Simulation summary

* amorphous SiO2 with an amorphous Al2O3 overlayer, O atom (bonded to 3 Al at 1.80 to 1.81 Å; 2.7 Å from the defect's centre; 0.5 Å into the amorphous Al2O3 from the interface) at interstitial H (charge -1; 1.4 Å into the amorphous SiO2 from the interface) in a stack: r²SCAN ΔSCF on HSE06 geometries (remark: atoms' shifts narrowly missed their lab check; one small model of the interface) O 1s CLS vs. mean BE inside defect-free a-Al2O3 0.00 eV
* amorphous HfO2 film on a monolayer of WSe2, O atom (bonded to 1 Hf at 1.78 Å; 0.0 Å from the defect's centre; 1.0 Å into the amorphous HfO2 from the interface) at an O dangling bond (backed by one Hf) (charge -1; 1.0 Å into the amorphous HfO2 from the interface) in a stack: r²SCAN ΔSCF on HSE06+D3(BJ) geometries (remark: atoms' shifts narrowly missed their lab check; one small model of the interface) E_B(O 1s, with defect) − E_B(O 1s, same atom without defect) -2.62 eV
* amorphous indium-gallium oxide (1:5 In:Ga), O atom (of a hydroxyl; neighbours Ga at 1.86 Å (which has 4 O), In at 2.11 Å (6 O); H at 0.986 Å; 0.99 Å from the defect) at interstitial H (charge -1; as a hydroxyl; nearest metals Ga at 2.2 Å, Ga at 2.4 Å, In at 2.7 Å, In at 3.0 Å and Ga at 3.2 Å): LAK ΔSCF on r²SCAN geometries (remark: a learned potential made the glass; metals trap two of the electrons, and in HSE06 such forms are almost never as stable as charge +1; includes a lasting rearrangement of the glass; without the cell's charged background, about 0.2 eV higher per unit of positive charge) core-electron binding energy shift ΔCEBE of O 1s from the O mean in the defect-free film 0.76 eV
* bare Co(0001), O atom (bonded to C, and to Co of the surface; one of 2 alike) of intact adsorbed tricarbonyl(1,3-cyclohexadiene)ruthenium, coverage 1.19 per nm²: RPBE ΔSCF on r²SCAN+rVV10 geometries (remark: not checked against measurements) core-level O 1s binding-energy shift (relative to O bonded to C in gaseous Ru(chd)(CO)3, after adding the adsorbate-free surface's work function) -3.41 eV
* amorphous gallium-zinc oxide (5:1 Ga:Zn), O atom (of a hydroxyl; neighbours Ga at 1.83 Å (which has 4 O), Ga at 2.06 Å (5 O); H at 0.973 Å; 0.97 Å from the defect) at interstitial H (charge +1; as a hydroxyl; nearest metals Ga at 2.4 Å, Zn at 2.6 Å, Ga at 2.6 Å, Zn at 3.1 Å and Ga at 3.1 Å): LAK ΔSCF on r²SCAN geometries (remark: a learned potential made the glass; includes a lasting rearrangement of the glass; without the cell's charged background, about 0.2 eV higher per unit of positive charge) core-electron binding energy shift ΔCEBE of O 1s from the O mean in the defect-free film 1.56 eV
* amorphous oxide with a metal composition of In:Ga:Zn = 1:4:1, O atom (neighbours Ga at 1.85 Å (which has 4 O), Ga at 1.87 Å (4 O), In at 2.28 Å (6 O); 2.49 Å from the defect) at an O vacancy (charge 0; the missing O was bonded to 2 Ga and 1 Zn; nearest metals Ga at 1.6 Å, Zn at 1.7 Å, Ga at 2.2 Å, Ga at 2.6 Å and In at 3.3 Å): LAK ΔSCF on r²SCAN geometries (remark: not checked against measurements; a learned potential made the glass) core-electron binding energy shift ΔCEBE of O 1s from the O mean in the defect-free film -0.19 eV
* Ru(0001), with a quarter layer of O in hcp hollows (2×2), O atom (in a molecule with no bond to the surface; bonded to C and Si) of intact adsorbed SiMe3(OEt), coverage 0.99 per nm²: PBEsol ΔSCF on r²SCAN+rVV10 geometries (remark: not checked against measurements) core-level O 1s binding-energy shift (relative to O bonded to C and Si in gaseous SiMe3(OEt), after adding the adsorbate-free surface's work function) -0.37 eV
* amorphous In-Ga-Zn oxide (In:Ga:Zn = 2:1:3), O atom (neighbours In at 2.13 Å (which has 5 O), In at 2.16 Å (5 O), In at 2.23 Å (6 O), In at 2.27 Å (6 O); 2.84 Å from the defect) at an O vacancy (charge 0; the missing O was bonded to 1 In, 1 Ga and 1 Zn; nearest metals Ga at 1.7 Å, Zn at 1.7 Å, In at 2.2 Å, In at 3.0 Å and Zn at 3.3 Å): LAK ΔSCF on r²SCAN geometries (remark: not checked against measurements; a learned potential made the glass) core-electron binding energy shift ΔCEBE of O 1s from the O mean in the defect-free film 0.01 eV
* non-crystalline Ga2O3, O atom (neighbours Ga at 1.85 Å (which has 4 O), Ga at 1.89 Å (4 O), Ga at 2.07 Å (5 O); 2.68 Å from the defect) at interstitial H (charge -1; as H on metal; nearest metals Ga at 1.6 Å, Ga at 2.3 Å, Ga at 3.0 Å, Ga at 3.1 Å and Ga at 3.2 Å): r²SCAN ΔSCF (remark: not checked against measurements; a learned potential made the glass; usually not the lowest form at this charge; without the cell's charged background, about 0.2 eV higher per unit of positive charge) core-electron binding energy shift ΔCEBE of O 1s from the O mean in the defect-free film -0.30 eV
* (010)-oriented monoclinic HfO2 between (110)-oriented tungsten electrodes with an additional 5.6 oxygen atoms per square nanometre, O atom (bonded to 2 W at 2.08 to 2.23 Å, 1 Hf at 2.17 Å and 1 La at 2.79 Å; bonded to the added La; 1.7 Å into the monoclinic HfO2(010) from the electrode's outer plane) at La on Hf's site (2.7 Å into the monoclinic HfO2(010) from the electrode's outer plane) in a stack: r²SCAN ΔSCF (remark: atoms' shifts narrowly missed their lab check; one small model of the interface; includes a wider rearrangement of the stack; atoms move off their sites; the shift's zero is unsure by a few tenths of an eV) binding-energy shift of the O 1s photoelectron line from its mean position in defect-free m-HfO2(010) at 3–5.5 Å from the metal -0.74 eV
* amorphous Ga-Zn oxide (Ga:Zn = 1:2), O atom (neighbours Zn at 1.89 Å (which has 4 O), Zn at 1.92 Å (4 O), Zn at 2.00 Å (4 O), Zn at 2.13 Å (3 O); 3.31 Å from the defect) at an O vacancy (charge 0; the missing O was bonded to 1 Ga and 2 Zn; nearest metals Zn at 1.6 Å, Zn at 1.6 Å, Ga at 1.6 Å, Zn at 3.3 Å and Zn at 3.4 Å): HSE06 ΔSCF on r²SCAN geometries (remark: not checked against measurements; a learned potential made the glass) core-electron binding energy shift ΔCEBE of O 1s from the O mean in the defect-free film -0.20 eV
* amorphous indium-gallium oxide (1:2 In:Ga), O atom (neighbours Ga at 1.88 Å (which has 4 O), Ga at 1.93 Å (4 O), In at 2.12 Å (6 O); 2.1 Å from the defect) at an O vacancy (charge +2; the missing O was bonded to 3 In and 1 Ga; nearest metals Ga at 2.3 Å, In at 2.3 Å, In at 2.4 Å, In at 2.7 Å and Ga at 2.9 Å): HSE06 ΔSCF on r²SCAN geometries (remark: not checked against measurements; a learned potential made the glass; without the cell's charged background, about 0.2 eV higher per unit of positive charge) core-electron binding energy shift ΔCEBE of O 1s from the O mean in the defect-free film 0.62 eV